Relaxed structures from a DFT study of these cases:
- interstitial F in Al3Sc (Pm-3m)
- interstitial F next to a vacancy of Sc in Al3Sc (Pm-3m)
- off-center F on Al's site in Al3Sc (Pm-3m)

They can include metastable forms and reference structures, such as a clean host or a free molecule. Learned potentials proposed many of the starting structures, and made any amorphous part.

A periodic cell (Al161FSc54), relaxed in r2SCAN:
216
Lattice="12.2612 0 12.2612 0 12.2612 12.2612 -12.2612 0 12.2612" pbc="T T T"
Al 2.049 0.006 2.053
Sc -4.083 0.003 4.086
Al -2.053 2.055 4.114
Al -6.13 0.001 6.13
Al 6.131 0.001 6.13
Al -4.079 2.044 6.131
Al 0.001 2.046 6.108
Al 4.072 2.043 6.122
Al 2.041 4.086 6.124
Al -0.002 6.134 6.134
Sc -8.168 0 8.168
Sc -4.09 0 8.18
Sc 0 0.004 8.166
Sc 4.086 0 8.175
Sc 8.175 0 8.178
Al -6.13 2.044 8.175
Al -2.045 2.044 8.176
Al 2.043 2.044 8.174
Sc -4.088 4.087 8.178
Sc -0.001 4.084 8.168
Sc 4.084 4.087 8.173
Al -2.044 6.132 8.177
Al 2.042 6.129 8.172
Sc 0 8.174 8.174
Al -6.129 0.002 10.221
Al -2.041 0.002 10.22
Al 2.04 0.001 10.217
Al 10.219 0.012 10.239
Al -4.081 2.045 10.22
Al -0.001 2.045 10.216
Al 4.081 2.045 10.216
Al 8.153 2.051 10.207
Al -6.129 4.087 10.22
Al -2.041 4.088 10.219
Al 2.041 4.087 10.217
Al 6.128 4.089 10.216
Al -4.087 6.131 10.218
Al 0.002 6.13 10.219
Al 4.084 6.129 10.216
Al -2.042 8.171 10.216
Al 2.047 8.166 10.216
Al 0.001 10.203 10.203
Sc -8.17 0.002 12.263
Sc -4.083 0 12.262
Sc 0 0.001 12.262
Al -6.123 2.044 12.263
Al -2.041 2.045 12.263
Al 2.041 2.044 12.261
Al 6.12 2.047 12.266
Al -10.212 2.053 12.267
Sc -8.166 4.088 12.263
Sc -4.083 4.09 12.261
Sc 0.001 4.09 12.263
Sc 4.083 4.087 12.26
Sc 8.178 4.086 12.264
Al -6.13 6.13 12.262
Al -2.04 6.135 12.262
Al 2.043 6.13 12.263
Al 6.131 6.13 12.263
Sc -4.086 8.178 12.262
Sc 0.002 8.188 12.266
Sc 4.093 8.168 12.261
F 11.278 1.306 13.567
Al -6.123 0.002 14.305
Al -2.041 0.002 14.307
Al 2.041 0 14.305
Al 6.12 0.005 14.308
Al -8.148 2.043 14.304
Al -4.082 2.044 14.306
Al 0.001 2.045 14.306
Al 4.081 2.043 14.304
Al 8.16 2.037 14.298
Al -10.238 4.052 14.296
Al -6.124 4.086 14.305
Al -2.041 4.087 14.305
Al 2.042 4.087 14.305
Al 6.126 4.083 14.301
Al -4.082 6.131 14.305
Al 0.002 6.136 14.306
Al 4.085 6.129 14.305
Al -6.134 8.169 14.306
Al -2.043 8.185 14.308
Al 2.051 8.174 14.306
Al 6.132 8.175 14.306
Al -4.108 10.207 14.312
Al 4.077 10.22 14.307
Al 0.006 10.253 14.316
Al -2.087 12.187 14.329
Sc -8.166 0.001 16.349
Al -10.238 2.035 16.313
Al -6.124 2.044 16.347
Al -2.041 2.044 16.348
Al 2.042 2.044 16.349
Al 6.126 2.04 16.344
Sc -8.175 4.081 16.342
Sc -4.083 4.088 16.349
Sc 0.001 4.088 16.349
Sc 4.088 4.087 16.348
Sc 8.163 4.086 16.347
Sc 12.254 4.088 16.349
Al -10.221 6.124 16.347
Al -6.134 6.126 16.345
Al -2.041 6.13 16.348
Al 2.044 6.129 16.349
Al 6.131 6.129 16.345
Sc -8.177 8.173 16.348
Sc 0.001 8.181 16.347
Sc 4.092 8.169 16.349
Al -6.133 10.216 16.35
Sc -4.083 0 16.351
Sc 0.001 0.001 16.351
Al 10.213 6.132 16.35
Sc -4.091 8.165 16.354
Al -2.048 10.208 16.368
Al 2.053 10.213 16.357
Sc 0.005 12.237 16.396
Al -2.04 0.001 18.397
Al 2.043 0.002 18.391
Al -4.082 2.043 18.392
Al 0.002 2.044 18.398
Al 4.085 2.043 18.39
Al -6.134 4.084 18.387
Al -2.041 4.087 18.392
Al 2.044 4.088 18.39
Al 6.131 4.084 18.391
Al 10.213 4.089 18.393
Al -8.177 6.127 18.388
Al -4.087 6.13 18.391
Al 0.001 6.13 18.392
Al 4.087 6.129 18.391
Al 8.176 6.131 18.393
Al -10.219 8.172 18.39
Al -6.133 8.172 18.391
Al -2.044 8.17 18.395
Al 2.046 8.171 18.393
Al 6.132 8.173 18.393
Al 10.218 8.177 18.393
Al -4.09 10.216 18.394
Al 0.003 10.206 18.407
Al 4.091 10.217 18.392
Al 8.174 10.218 18.392
Al -2.05 12.259 18.405
Al 2.048 12.258 18.394
Sc 0.002 0.005 20.449
Al -6.134 2.045 20.43
Al -2.043 2.046 20.446
Al 2.051 2.045 20.435
Sc -4.091 4.092 20.426
Sc 0.001 4.085 20.443
Sc 4.092 4.087 20.43
Al -6.133 6.13 20.434
Al -2.044 6.134 20.431
Al 2.046 6.132 20.432
Al 6.132 6.131 20.435
Sc -8.172 8.171 20.432
Sc -4.091 8.175 20.436
Sc 0.001 8.174 20.435
Sc 4.09 8.173 20.435
Sc 8.173 8.176 20.437
Al -6.131 10.216 20.436
Al -2.044 10.217 20.438
Al 2.044 10.216 20.439
Al 6.13 10.218 20.436
Al 4.077 2.046 22.481
Al 0.006 2.055 22.514
Al -2.048 4.107 22.469
Al 2.053 4.096 22.474
Al -4.09 6.133 22.477
Al 0.003 6.146 22.467
Al 4.091 6.131 22.478
Al -6.131 8.175 22.477
Al -2.044 8.177 22.478
Al 2.044 8.178 22.477
Al 6.13 8.174 22.479
Al -8.161 10.215 22.477
Al -4.086 10.219 22.48
Al 0 10.22 22.481
Al 4.081 10.216 22.478
Al 8.174 10.216 22.477
Al -10.193 12.252 22.461
Al 6.12 12.259 22.475
Al -2.087 2.068 24.448
Sc 0.005 4.135 24.498
Al -2.05 6.144 24.52
Al 2.048 6.133 24.519
Sc -4.09 8.18 24.522
Sc 0 8.166 24.526
Sc 4.086 8.175 24.523
Al -10.193 10.2 24.514
Al -6.129 10.221 24.525
Al -2.041 10.22 24.524
Al 2.04 10.217 24.523
Al 6.12 10.214 24.52
Al 10.219 10.239 24.535
Sc -12.198 12.216 24.478
Sc 4.081 12.26 24.521
Sc 8.132 12.251 24.513
Al -2.053 4.114 26.578
Al -4.079 6.131 26.566
Al 0.001 6.108 26.569
Al 4.072 6.122 26.566
Al -2.045 8.176 26.567
Al 2.043 8.174 26.566
Al -4.081 10.22 26.567
Al -0.001 10.216 26.567
Al 4.081 10.216 26.567
Sc -4.088 8.178 28.61
Sc -0.001 8.168 28.607
Al -6.129 10.22 28.609
Al -2.041 10.219 28.611
Al 2.041 10.217 28.609
Sc 4.083 12.26 28.61
Al 0.002 10.219 30.653
Al 4.084 10.216 30.652
Al -2.042 10.216 32.693
Al 2.047 10.216 32.689
